{"compound": "La2Au3AgAl4", "space_group": "#21", "system": "lead substitutional on aluminum (site 2 of 3), 1 out of 12", "method": "HSE06", "density of states within about 0.4 eV of the Fermi level [states/eV per atom]": 0.419}
{"compound": "La2Rh3CuGa4", "space_group": "#115", "system": "indium substitutional on gallium (site 2 of 3), 1 out of 16", "method": "r2SCAN+SOC", "density of states within about 0.4 eV of the Fermi level [states/eV per atom]": 0.653}
{"compound": "cubic iron(II,III) oxide", "system": "phosphorus substitutional on oxygen, 12.5% P substitution", "method": "PBEsol", "density of states within about 0.4 eV of the Fermi level [states/eV per atom]": 0.828, "spin polarisation near the Fermi level [%]": -73.20, "net spin moment of the cell [μB]": 17, "largest spin moment on one atom [μB]": 3.687}
{"compound": "SrCu2O3", "space_group": "Cmmm", "system": "C substituting for O (6-fold site), 16.7% C", "method": "AM05", "density of states within about 0.4 eV of the Fermi level [states/eV per atom]": 0.490}
{"compound": "PdAu3Ag5Sn3", "space_group": "#156", "system": "platinum substitutional on palladium, 1 out of 4", "method": "r2SCAN", "density of states within about 0.4 eV of the Fermi level [states/eV per atom]": 0.323}
{"compound": "MoCu2Al6", "space_group": "#164", "system": "iron substitutional on molybdenum, 1 out of 4", "method": "r2SCAN", "density of states within about 0.4 eV of the Fermi level [states/eV per atom]": 0.373, "spin polarisation near the Fermi level [%]": -8.89, "net spin moment of the cell [μB]": 3.321, "largest spin moment on one atom [μB]": 2.547}
{"compound": "Ca2HfPt7P3", "space_group": "#22", "system": "cobalt substitutional on platinum (site 2 of 4), 1 out of 14", "method": "r2SCAN", "density of states within about 0.4 eV of the Fermi level [states/eV per atom]": 0.351}
{"compound": "Mg2RhAl4Ge2", "space_group": "#12", "method": "r2SCAN", "density of states within about 0.4 eV of the Fermi level [states/eV per atom]": 0.192}
{"compound": "SrMg5In2", "space_group": "Immm", "system": "Ge substituting for In, 1 in 6", "method": "BEEF-vdW", "density of states within about 0.4 eV of the Fermi level [states/eV per atom]": 0.389}
{"compound": "PdSn2", "space_group": "#225", "method": "r2SCAN-L", "remark": "doubtful", "density of states within about 0.4 eV of the Fermi level [states/eV per atom]": 0.393}
{"compound": "MoRu5Co", "space_group": "P3m1", "system": "Cu substituting for Ru (site 4 of 10), 10% Cu", "method": "optB88-vdW", "density of states within about 0.4 eV of the Fermi level [states/eV per atom]": 1.022, "spin polarisation near the Fermi level [%]": -0.45, "net spin moment of the cell [μB]": 0.962, "largest spin moment on one atom [μB]": 0.885}
{"compound": "WPt2Ge3", "space_group": "#26", "system": "neutral germanium self-interstitial, simulation box of 24 atoms", "method": "HSE12", "density of states within about 0.4 eV of the Fermi level [states/eV per atom]": 0.215}
{"compound": "Pd5Sn2", "space_group": "#15", "system": "bismuth substitutional on tin, 1 out of 8", "method": "r2SCAN", "density of states within about 0.4 eV of the Fermi level [states/eV per atom]": 0.381}
{"compound": "Ti4Ni2P3", "space_group": "#38", "system": "zirconium substitutional on titanium (site 1 of 3), 1 out of 16", "method": "r2SCAN+SOC", "density of states within about 0.4 eV of the Fermi level [states/eV per atom]": 0.536}
{"compound": "NbMo3Al4", "space_group": "#107", "method": "HSE06", "density of states within about 0.4 eV of the Fermi level [states/eV per atom]": 0.475, "shear modulus (Hill average) [GPa]": 93.79, "Young's modulus (Hill average) [GPa]": 238.1, "highest zone-centre vibration of the computed cell [cm⁻¹]": 363.8, "energy of mixing from MoAl and NbAl in the P4/nmm structure [meV/atom]": 18.00, "Poisson's ratio (Hill average)": 0.270}
{"compound": "CaAuCuGe2", "space_group": "#119", "method": "r2SCAN-L", "density of states within about 0.4 eV of the Fermi level [states/eV per atom]": 0.321}